Calculated properties

| Crystal | Space group | Case | Functional | Remark | Result |
|---|---|---|---|---|---|
| hexagonal tricalcium diarsenide | P6₃/mmc, hexagonal | - | PET-OMat-S+D3(BJ) (machine-learned potential) | - | frequency of the lowest Γ-point optical mode (negative values denote imaginary frequencies) 36.50 1/cm |
| tetragonal Hf₅Mn₄Cu | P4/mmm, tetragonal | - | MACE-MPA-0 (machine-learned potential) | - | frequency of the lowest Γ-point optical mode (negative values denote imaginary frequencies) 44.26 1/cm |
| C4H7BrINS2 | Cc | at 12 GPa | r2SCAN+D3(BJ) | - | frequency of the lowest Γ-point optical mode (negative values denote imaginary frequencies) 48.66 1/cm |
| cubic Mo₃Al | Fm-3m, cubic | - | EAM (force field) | - | frequency of the lowest Γ-point optical mode (negative values denote imaginary frequencies) 182.0 1/cm |
| cubic Ni₂CuIn | Fm-3m, cubic | - | HSE | - | frequency of the lowest Γ-point optical mode (negative values denote imaginary frequencies) 162.7 1/cm |
| tetragonal In₂CrO₆ | I-42m, tetragonal | - | GGA-PBEsol | - | frequency of the lowest Γ-point optical mode (negative values denote imaginary frequencies) 71.62 1/cm; average ε∞ 5.082; mean long-wavelength refractive index 2.254; double refraction (ne − no) -0.008 |
| tetragonal Hf₂Ti₂MoIr₃ | I-4m2, tetragonal | - | PET-MAD-S 1.6 (machine-learned potential) | - | frequency of the lowest Γ-point optical mode (negative values denote imaginary frequencies) 73.37 1/cm |
| orthorhombic AgCuAuSn | Pmmm, orthorhombic | - | PET-OMat-S (machine-learned potential) | - | frequency of the lowest Γ-point optical mode (negative values denote imaginary frequencies) 40.39 1/cm |
| cubic Ti₄Rh₄Bi₃As | P-43m, cubic | - | PET-OMAD-S (machine-learned potential) | - | frequency of the lowest Γ-point optical mode (negative values denote imaginary frequencies) 74.35 1/cm |
| monoclinic TaAl₆ | C2/m, monoclinic | - | GGA-PBEsol | - | frequency of the lowest Γ-point optical mode (negative values denote imaginary frequencies) 107.3 1/cm |
| CsLi2Cl3 | P-4m2 | - | LDA | - | frequency of the lowest Γ-point optical mode (negative values denote imaginary frequencies) 73.60 1/cm |
| In6BSb7 | R3 | - | SevenNet-0+D3(BJ) (machine-learned potential) | - | frequency of the lowest Γ-point optical mode (negative values denote imaginary frequencies) 37.15 1/cm |
| Ni2Pt7 | Fmmm | - | r²SCAN | doubtful: the result may have an error that comes from the set-up or the analysis | frequency of the lowest Γ-point optical mode (negative values denote imaginary frequencies) -246.5 1/cm |
| fluorite-type nickel disilicide | - | +1.5% biaxial strain in the (001) plane | LDA | - | frequency of the lowest Γ-point optical mode (negative values denote imaginary frequencies) 305.2 1/cm |
| orthorhombic InBPAs | Pmn2₁, orthorhombic | - | r²SCAN | - | frequency of the lowest Γ-point optical mode (negative values denote imaginary frequencies) 61.78 1/cm |
| triclinic C₅₁H₃₃Cl₃O₄S₄ | P1, triclinic | at 2 GPa | r2SCAN+D3(BJ) | doubtful: the cell isn't fully relaxed | frequency of the lowest Γ-point optical mode (negative values denote imaginary frequencies) 45.59 1/cm |
| orthorhombic copper silver sulfide | Cmcm, orthorhombic | -3% biaxial strain in the (001) plane, other dimensions held | PBEsol+D3 | doubtful: it relaxed to a cell whose proportions differ from the given one's by over 8% | frequency of the lowest Γ-point optical mode (negative values denote imaginary frequencies) 32.91 1/cm |
| triclinic C₂₆H₁₂Se₈ | P-1, triclinic | - | r2SCAN+D3(BJ) | - | frequency of the lowest Γ-point optical mode (negative values denote imaginary frequencies) 23.92 1/cm |
| NiAgAs | F-43m | - | optB88-vdW | - | frequency of the lowest Γ-point optical mode (negative values denote imaginary frequencies) 139.1 1/cm |
| rhombohedral TaNb₂W₄Mo | R-3m, rhombohedral | - | GGA-PBEsol | - | frequency of the lowest Γ-point optical mode (negative values denote imaginary frequencies) 123.6 1/cm |
| cubic TiRuFeGe | F-43m, cubic | - | GGA-PBEsol | - | frequency of the lowest Γ-point optical mode (negative values denote imaginary frequencies) 225.9 1/cm; strong-absorption onset (α = 10 μm⁻¹) 0.944 eV; R at 589 nm 55.07 %; absorption index k at 589 nm 2.783; index of refraction at 193 nm 1.654 |
| hexagonal Mo₄GaC₂P | P-6m2, hexagonal | - | PET-OMat-S (machine-learned potential) | - | frequency of the lowest Γ-point optical mode (negative values denote imaginary frequencies) 82.46 1/cm |
| rhombohedral KHI₂ | R-3m, rhombohedral | - | GGA-PBEsol | - | frequency of the lowest Γ-point optical mode (negative values denote imaginary frequencies) 39.81 1/cm; average ε∞ 2.813; mean long-wavelength refractive index 1.677; double refraction (ne − no) 0.398 |
| Pd3Al | Fm-3m | - | PET-MAD-S 1.6 (machine-learned potential) | - | frequency of the lowest Γ-point optical mode (negative values denote imaginary frequencies) 144.8 1/cm |
| monoclinic Ca₃Cd₂AsP₃ | Cm, monoclinic | - | PET-OMAD-S (machine-learned potential) | - | frequency of the lowest Γ-point optical mode (negative values denote imaginary frequencies) 75.40 1/cm |
| Sc2TiLaO6 | R3 | - | MACE-MPA-0 (machine-learned potential) | - | frequency of the lowest Γ-point optical mode (negative values denote imaginary frequencies) 103.6 1/cm |
| triclinic Li₇Nb₁₂N₂₄ | P-1, triclinic | - | GGA-PBEsol | - | frequency of the lowest Γ-point optical mode (negative values denote imaginary frequencies) 38.11 1/cm |
| tetragonal Rh₄CoNiZn₆ | I4/mmm, tetragonal | - | MACE-MPA-0 (machine-learned potential) | - | frequency of the lowest Γ-point optical mode (negative values denote imaginary frequencies) 78.80 1/cm |
| hexagonal UAu₂ | P6/mmm, hexagonal | - | HISS | not the ground state; doubtful: it relaxed to a cell whose proportions differ from the given one's by over 8% | frequency of the lowest Γ-point optical mode (negative values denote imaginary frequencies) 72.24 1/cm |
| monoclinic Pb₄Sn₃S₂Te₅ | Cm, monoclinic | - | MACE-MPA-0 (machine-learned potential) | - | frequency of the lowest Γ-point optical mode (negative values denote imaginary frequencies) 25.38 1/cm |
| rhombohedral C₄F₆ | R-3m, rhombohedral | +1% biaxial strain in the (0001) plane | HSE06+D3 | - | frequency of the lowest Γ-point optical mode (negative values denote imaginary frequencies) -42.71 1/cm |
| tetragonal MgTaBi | P4/nmm, tetragonal | - | GGA-PBEsol | - | frequency of the lowest Γ-point optical mode (negative values denote imaginary frequencies) 33.06 1/cm |